DFT results

## rock-salt TiC (Fm-3m)
r2SCAN results
bulk elastic modulus: 264 GPa
experiment: bulk modulus 242 GPa (NaCl structure, from elastic constants)

## TiIrGe (Pnma)
r2SCAN results
bulk elastic modulus: 205 GPa

## CuGa3P2Se2 (No. 115)
r2SCAN results
bulk elastic modulus: 79 GPa

## Cd4Al6O12Te (No. 217)
r2SCAN results
bulk elastic modulus: 107 GPa

## orthorhombic FeSi2
r2SCAN results
bulk elastic modulus: 197 GPa
experiment: bulk modulus 243.5 GPa

## La6Al3S14 (No. 143)
r2SCAN results
bulk elastic modulus: 62 GPa

## Ti4Pd (No. 139)
r2SCAN results
bulk elastic modulus: 126 GPa

## Sr2LaSi4 (Immm)
r2SCAN results
bulk elastic modulus: 58 GPa

## PbRe2O6 (No. 166)
r2SCAN results
bulk elastic modulus: 120 GPa

## Y5ZrN6 (No. 12)
r2SCAN results
bulk elastic modulus: 184 GPa

## Ti6Ga2H (No. 164)
r2SCAN results
bulk elastic modulus: 131 GPa

## CaWN3 (C2/m)
r2SCAN results
bulk elastic modulus: 125 GPa

## ZrB (R-3m)
r2SCAN results
bulk elastic modulus: 157 GPa

## VNi9Al2 (No. 123)
r2SCAN results
bulk elastic modulus: 216 GPa

## HfNi2Al5 (No. 139)
r2SCAN results
bulk elastic modulus: 135 GPa

## orthorhombic Ba2SiO4 (Pnma)
r2SCAN results
bulk elastic modulus: 80 GPa